Calculated properties

Crystal	Case	Method	Remark	Forward barrier from the adsorbed state [eV]	E(TS) − E(separated reactants) [eV]	Reverse barrier height measured from the adsorbed product state [eV]
low-cristobalite SiO$_2$(101) with 4.9 NH$_2$ per square nanometre	etch step (*O)3Si(NH2) + HF(g) → (*O)3SiF + NH3(g) (HF replacing NH2, with a neighbouring group of the surface as the proton's relay), cell area 1.63 nm²	rev-vdW-DF2//r2SCAN+rVV10	r2SCAN+rVV10 missed its lab check on barriers; the surface is metastable, as it has a lower form	1.10	0.45	1.47